- Fe3MoLi4P4 [Amm2, no. 38]: SevenNet-l3i5 (machine-learned potential) VRH shear modulus G 33.23 GPa, E_VRH 86.60 GPa
- Hg4S3Se [P3m1]: Stillinger-Weber (force field) VRH shear modulus G 22.69 GPa, E_VRH 60.85 GPa, C11 96.06 GPa, C12 50.38 GPa, C13 45.43 GPa, C33 100.3 GPa
- NbHf5N6 [C2/m, no. 12]: PET-OMat-S (machine-learned potential) VRH shear modulus G 127.2 GPa, E_VRH 328.0 GPa, νH 0.290, vL (polycrystal) 5.798 km/s, shear sound speed (polycrystalline) 3.154 km/s, elastic-constant Debye temperature TD 463.1 K
- zinc blende ZnTe: PBE+D3 VRH shear modulus G 17.43 GPa, E_VRH 46.00 GPa, C44 23.85 GPa, shear sound speed (polycrystalline) 1.793 km/s, elastic-constant Debye temperature TD 193.4 K; vs experiment: shear modulus 23.5 GPa, Young's modulus 61.1 GPa, C44 31.2 GPa (300 K), Debye temperature 223 K (zincblende, from elastic constants, low-temperature limit)
- Cd3S2Te [P3m1, no. 156]: Stillinger-Weber (force field) VRH shear modulus G 30.13 GPa, E_VRH 76.02 GPa, C11 92.76 GPa, C12 32.50 GPa, C13 31.18 GPa, C33 103.1 GPa
- gamma′-Co3Ta: PET-OMat-S (machine-learned potential) VRH shear modulus G 119.8 GPa, E_VRH 305.3 GPa, C11 324.0 GPa, C12 176.2 GPa, C44 165.6 GPa, νH 0.274
- ordered Ba0.5Sr0.5Zr0.5Ti0.5O3 [P4/n, no. 85]: rigid-ion Morse (force field) (remark: doubtful) VRH shear modulus G 89.49 GPa, E_VRH 228.6 GPa, highest Γ-point phonon frequency of the simulation cell 896.8 1/cm, relative energy vs. I-4 ordering -3.456 meV/atom, νH 0.277, vL (polycrystal) 7.141 km/s
- MoNb [Pm-3m, no. 221], lattice fixed to that of WMo: PET-OMat-S (machine-learned potential) VRH shear modulus G 73.59 GPa, E_VRH 202.5 GPa, C11 419.0 GPa, C12 197.7 GPa, C44 55.70 GPa, νH 0.376
- In2Sn2Ni3 [C2/m, no. 12]: PET-OMat-S (machine-learned potential) VRH shear modulus G 39.86 GPa, E_VRH 104.5 GPa, νH 0.311, vL (polycrystal) 4.166 km/s, shear sound speed (polycrystalline) 2.180 km/s, elastic-constant Debye temperature TD 276.1 K
- PbZrBa2O6 [Fm-3m, no. 225]: MACE-MPA-0+D3(BJ) (machine-learned potential) VRH shear modulus G 69.93 GPa, E_VRH 179.0 GPa, C11 244.4 GPa, C12 80.85 GPa, C44 62.98 GPa, νH 0.280
- In6P3As2Sb [P-4m2, no. 115]: SevenNet-l3i5 (machine-learned potential) VRH shear modulus G 24.34 GPa, E_VRH 62.47 GPa, C11 81.25 GPa, C12 24.64 GPa, C13 35.82 GPa, C33 77.10 GPa
- ordered Hf0.25Zr0.75N [Pm-3m, no. 221]: MACE-MPA-0 (machine-learned potential) VRH shear modulus G 125.0 GPa, E_VRH 322.9 GPa, C11 493.6 GPa, C12 140.7 GPa, C44 98.95 GPa
- Y2Sc3N5 [Immm, no. 71]: MACE-MPA-0 (machine-learned potential) VRH shear modulus G 143.0 GPa, E_VRH 341.9 GPa
- cubic scandium nitride: GGA-PBE VRH shear modulus G 155.0 GPa, E_VRH 369.1 GPa, C11 386.5 GPa, C12 105.0 GPa, C44 165.3 GPa, νH 0.191
- As2SiO5 [Cmc2_1, no. 36]: SevenNet-l3i5 (machine-learned potential) VRH shear modulus G 38.62 GPa, E_VRH 94.26 GPa
- Hg3S2Te [I-4m2, no. 119]: Stillinger-Weber (force field) VRH shear modulus G 17.87 GPa, E_VRH 48.46 GPa, C11 75.08 GPa, C12 40.67 GPa, C13 49.18 GPa, C33 77.52 GPa
- CdSrO2 [P4/mmm, no. 123]: CHGNet 0.3.0 (machine-learned potential) VRH shear modulus G 27.63 GPa, E_VRH 75.26 GPa, C11 195.4 GPa, C12 134.5 GPa, C13 31.08 GPa, C33 112.8 GPa
- AlScLa2O6 [R-3, no. 148]: SevenNet-0 (machine-learned potential) VRH shear modulus G 45.85 GPa, E_VRH 125.4 GPa, C11 261.6 GPa, C12 137.7 GPa, C13 92.95 GPa, C33 258.3 GPa
- HgK4As2 [R-3m, no. 166]: PET-MAD-S 1.6 (machine-learned potential) VRH shear modulus G 6.70 GPa, E_VRH 17.65 GPa, C11 26.62 GPa, C12 10.34 GPa, C13 7.97 GPa, C33 39.92 GPa
- TaHfCo4Ge4 [Cmmm, no. 65]: MACE-MPA-0 (machine-learned potential) VRH shear modulus G 55.86 GPa, E_VRH 152.8 GPa, νH 0.367, vL (polycrystal) 5.063 km/s, shear sound speed (polycrystalline) 2.318 km/s, elastic-constant Debye temperature TD 321.6 K
- Ag2GeO2 [C2/c]: MACE-MPA-0 (machine-learned potential) VRH shear modulus G 15.99 GPa, E_VRH 43.43 GPa, νH 0.358, vL (polycrystal) 3.333 km/s, shear sound speed (polycrystalline) 1.568 km/s, elastic-constant Debye temperature TD 207.0 K
- TiSn2SiO8 [Cmm2, no. 35]: rigid-ion Morse (force field) VRH shear modulus G 129.5 GPa, E_VRH 328.3 GPa
- InBAsSb [Pmm2, no. 25]: MACE-MPA-0 (machine-learned potential) VRH shear modulus G 12.51 GPa, E_VRH 34.92 GPa, νH 0.395, vL (polycrystal) 3.512 km/s, shear sound speed (polycrystalline) 1.461 km/s, elastic-constant Debye temperature TD 173.5 K
- InAl5 [P2/m]: MACE-MPA-0 (machine-learned potential) VRH shear modulus G 15.80 GPa, E_VRH 43.84 GPa